With r2SCAN meta-GGA, we obtain for LaCo2Al3 [Cmcm] an atomic volume of 17 A^3/atom.

With HSE06 hybrid DFT, we obtain for Cs<sub>2</sub>MgHg<sub>2</sub>S<sub>4</sub> [Ibam] a calculated energy gap of 3.5 eV.

Calculations on alpha-Fe<sub>6</sub>Ga<sub>5</sub> (31-1) with r2SCAN meta-GGA yield a γ<sub>surf</sub> of 1.7 J m⁻².

With r2SCAN meta-GGA, we obtain for Rb<sub>3</sub>Cr<sub>7</sub>O<sub>12</sub> [C2/m] an atomic volume of 12 A^3/atom.

Calculations on Ir<sub>3</sub>GaAs<sub>2</sub> [Pnma] with r2SCAN meta-GGA yield a net magnetic moment μ of 0.0 μB per atom.

Calculations on Cu<sub>2</sub>PoO<sub>4</sub> [I4<sub>1</sub>/a] with r2SCAN meta-GGA yield a ρ<sub>calc</sub> of 8.43 g/cm³, a decomposition energy (negative if stable) of 9 meV/atom and a cohesive energy of 3.94 eV per atom.

Calculations on Nb<sub>7</sub>ReB<sub>8</sub>O<sub>32</sub> [I-42m] with r2SCANh yield a net magnetic moment μ of 0.0 μB per atom.

Calculations on Au<sub>2</sub>GaGe<sub>3</sub>As (001) [Pmma] with RPBE yield a ΔE_OOH* (RPBE) of 4.46 eV.

Calculations on GaAlAs2O8 [P-1] with G0W0@r2SCAN yield a calculated G₀W₀ quasiparticle band gap of 5.08 eV.

Calculations on Zr<sub>3</sub>Ni (101) [Pnma] (spin polarisation off) with r2SCAN meta-GGA yield a vacuum work function of 3.6 eV.

With RPA, on RPBE's structures, we obtain for ZrIr<sub>2</sub>Pt (111) [P4/mmm] (sites: 2) a ΔE<sub>ads</sub> of CO at the RPA level of -1.87 eV.

Calculations on GeSb<sub>2</sub>Te<sub>5</sub> [C2/m] with r2SCAN+rVV10 (remark: with most of the surface rearranged) yield a ⟨γ⟩_Wulff of 0.16 J m⁻², a Wulff area ratio A<sub>hkl</sub>/A<sub>total</sub> for the dominant form of 43 %, a Wulff shape flatness of 1.06, an elongation of the equilibrium crystal shape of 1.03 and a ΔE<sub>f</sub> (5 nm particle) of 0.054 eV per atom.

Calculations on Ba<sub>4</sub>Al<sub>6</sub>O<sub>13</sub> [I-43m] with r2SCAN, with faces that a learned potential relaxed and DFT didn't yield a 5 nm particle formation energy from slabs optimized with a machine learning potential rather than DFT of -3.082 eV per atom.

With HSEsol, we obtain for ZnGaF5 [C2/c] an atomic volume of 12 A^3/atom.

With r2SCAN+rVV10, we obtain for BaIr<sub>2</sub>Ge<sub>2</sub> (001) [I4/mmm] (alt. termination) a γ<sub>surf</sub> of 1.1 J m⁻².

With r2SCAN meta-GGA, we obtain for a neutral N vacancy in rock-salt ZrN [Fm-3m] (N-rich) a formation energy of 3.6 eV.

With r2SCAN+rVV10, we obtain for BiScO<sub>4</sub> [P2/c] an atomic volume of 14 A^3/atom.

Calculations on GaNb<sub>5</sub>O<sub>12</sub> [P-1] with r2SCAN meta-GGA yield a modulus of rigidity (G) of 96 GPa and a tensile modulus of 253 GPa.

With r2SCAN meta-GGA, we obtain for La<sub>2</sub>LuGa<sub>4</sub>AlO<sub>12</sub> [I4<sub>1</sub>/acd] a net magnetic moment μ of 0.0 μB per atom.

With r2SCAN meta-GGA, we obtain for Ni<sub>2</sub>CuSi (213) [I4/mmm] (spin polarisation off) a γ<sub>surf</sub> of 1.9 J m⁻².

Calculations on CsCl-type FeCo (elements: metals) with r2SCAN meta-GGA yield a minimum site-exchange energy of two unlike atoms of 0.73 eV.

Calculations on Y<sub>2</sub>AlSi [Amm2] with r2SCAN meta-GGA yield a maximum magnetic moment on an individual atom of 0.12 μB, a volume magnetization μ<sub>0M</sub> of 0.00 T, a Fermi-level spin polarization magnitude of 0.00 % and an E(lowest non-FM order) − E(FM) of -12 meV per magnetic atom.

With HSE06 hybrid DFT, we obtain for Rb<sub>2</sub>ScInO<sub>4</sub> [P-3m1] an atomic volume of 15 A^3/atom.

With r2SCAN meta-GGA, we obtain for PaTaC2 [Pnma] a B<sub>0</sub> of 252 GPa.

With r2SCAN meta-GGA, we obtain for a neutral vacant Cu site in K<sub>3</sub>Cu<sub>3</sub>Sb<sub>2</sub> [R-3m] a change in net magnetic moment per vacancy of 1 μB.

With r2SCAN+rVV10, we obtain for MgZn2Be2Te5 [C2] a B<sub>0</sub> of 52 GPa.

Calculations on half-Heusler TiFeSb (double counting: fixed, kelvin: 600) with r2SCAN+DMFT at 600 K with a fixed double counting, paramagnetic yield a charge gap of the paramagnetic DMFT solution of 0.0 eV and a largest dynamically screened local magnetic moment along a single axis in the paramagnetic phase (DMFT) of 1.03 μB.

With r2SCAN meta-GGA, we obtain for Ra<sub>2</sub>BaLaPd<sub>4</sub> [Pm] an elongation of the equilibrium crystal shape of 1.11, a Wulff shape flatness of 1.13, a Wulff area ratio A<sub>hkl</sub>/A<sub>total</sub> for the dominant form of 27 %, a ⟨γ⟩_Wulff of 0.53 J m⁻², a ΔE<sub>f</sub> (5 nm particle) of -0.427 eV per atom and a sphericity (Wulff construction) of 0.92.

With HSE06 hybrid DFT, we obtain for NiCu<sub>11</sub>Ge<sub>4</sub> [P2<sub>1</sub>/m] a calculated energy gap of 0.0 eV.

Calculations on Ti<sub>12</sub>N<sub>13</sub> [P-3m1] with r2SCAN+rVV10 yield a net magnetic moment μ of 0.0 μB per atom.

Calculations on NaAlGeSe4 [I-4] with r2SCAN+rVV10 yield a ρ<sub>calc</sub> of 3.83 g/cm³, a decomposition energy (negative if stable) of 24 meV/atom and a cohesive energy of 3.63 eV per atom.

With r2SCAN meta-GGA, we obtain for Pt2Hf7N6 [R-3m] a B<sub>0</sub> of 236 GPa.